First-principles data

At the hybrid DFT (HSE06) level, ScTaO4 (space group #18) shows a theoretical band-gap energy of 4.83 eV. At the B3LYP level, Rb4HgP2 (space group #166) (in the K4HgP2 lattice) shows a theoretical band-gap energy of 2.04 eV. According to GAM, Co3CuAl3 (space group #160) (+3% [0001] uniaxial strain, lateral dimensions fixed) has a theoretical band-gap energy of 0.00 eV. According to DD-r2SCANH, Xe (space group #194) (4 GPa) has a theoretical band-gap energy of 9.35 eV. Experimentally, Xe (solid, Fm-3m) at ambient pressure has a band gap of 9.3 eV (55 K). According to LAK, Hf4CN (space group #65) has a theoretical band-gap energy of 0.00 eV. According to PBEsol+DMFT, CoNiAgCu (space group #25) (+1% strain applied along the [001] axis) has a theoretical band-gap energy of 0.00 eV. According to HSE06+D3(BJ), SnS2 (space group #166) (2 GPa) has a theoretical band-gap energy of 2.07 eV. As measured, SnS2 (P-3m1) has a band gap of 2.28 eV (single crystal, p-type, halogen-free vapor transport, 5% excess sulfur). According to PBEsol+D3, In3AlP2Sb2 (space group #156) (under biaxial strain of +1% in the (10-10) plane, other dimensions fixed) has a theoretical band-gap energy of 0.00 eV. According to hybrid DFT (HSE06), CaGe2S3 (space group #139) (in the CaSn2S3 lattice) has a theoretical band-gap energy of 1.38 eV. According to WC, RbLaSe2 (space group #166) has a theoretical band-gap energy of 2.18 eV. According to DD-RSH-CAM+SOC, RuN3O3Cl (space group P63mc) has a theoretical band-gap energy of 3.94 eV. At the hybrid DFT (HSE06) level, CdCuZn2Se4 (space group #121) (in the MgCuZn2Se4 lattice) shows a theoretical band-gap energy of 0.00 eV.